r²SCAN+rVV10 run on H_ad–Hf_W complex, free-standing 2H-phase WS2 single layer (remark: the same atoms are lower as another defect; not checked against measurements) finished: formation energy when neutral (from hcp Hf, H2 gas and bcc W) = -0.26 eV
r²SCAN+rVV10 run on Au_Mo in free-standing monolayer 2H-MoS2 (remark: a lower bound, as the guest's own compounds aren't counted; not checked against measurements) finished: E_form of the neutral defect, Mo-rich, Au reference: fcc bulk = 7.09 eV, E_form of the neutral defect, S-rich, Au reference: fcc bulk = 4.32 eV